HfNi2Ru4Zn in Amm2, -0.75% biaxial strain in the (001) plane by r²SCAN => a 4.270 Å, lattice constant b 5.412 Å, unit cell dimension c 9.399 Å, mass density 11.71 g/cm3, mean NN distance 2.554 Å, minimum first-shell coordination distance d_min of Hf 2.616 Å
hafnium titanium nickel silicide HfTiNi2Si2 in Amm2, under biaxial strain of +1.5% in the (001) plane by optB86b-vdW => density of states within about 0.2 eV of the Fermi energy 0.617 states/eV per atom
magnesium lead tin selenide MgPbSn2Se4 in P2/m, [100], [010] shear strain component = +5.4% by HSE => theoretical band gap 0.0 eV
mercury zinc sulfide Hg3Zn2S5 in R3m by Stillinger-Weber (force field) (remark: without LO-TO splitting) => highest optical phonon frequency at Γ 447 cm⁻¹
Np2Rh2Zn intermetallic in P4/mbm by PET-OMat-S (machine-learned potential) => stiffness matrix element C44 28.33 GPa, Hill-averaged Poisson ratio 0.397, polycrystalline P-wave velocity 3.370 km/s, shear sound speed (polycrystalline) 1.395 km/s, elastic-constant Debye temperature TD 173.5 K
YbHOSe in P21/m by MS2 => V/N 16 Å³/atom
As3GaIn4P2 in R3m by GGA-PBEsol => ΔEf -0.2 eV atom⁻¹
gallium aluminum arsenide Ga4Al3As7 in R3 by r²SCAN => effective mass of electrons 0.09 m_e
Hf2Ti2Mn3Ir intermetallic in Pmmm by MACE-MPA-0 (machine-learned potential) => V/N 15 Å³/atom
aluminum hafnium niobium oxide AlHf2NbO8 in I-4m2 by GGA-PBEsol => effective mass of electrons 1.19 m_e
MgTi2C in R3m by r²SCAN => ΔEf -0.6 eV atom⁻¹
Zr3Fe2Au in P4/mmm by EAM (force field) => incompressibility 136 GPa